Computed values

Task: estimate the r²SCAN result for Cr segregant at the Ti-terminated Cu(111)/TiN(111) coincidence interface (preferred site, area per solute 0.66 nm², surface cell ratio 4:3, relative rotation 30°, residual TiN strain -2.4% / -2.4%) (remark: an idealized interface, with no sites tried inside the TiN).
Answer: shortest Cr-Cu distance from the solute 2.47 Å, shortest Cr-Ti distance from the solute 2.48 Å, Bader charge of the chromium solute 0.41 e, on-site moment of the Cr solute by Hirshfeld population analysis 3.20 μ_B and chromium solute atomic volume from Voronoi analysis 12.9 Å³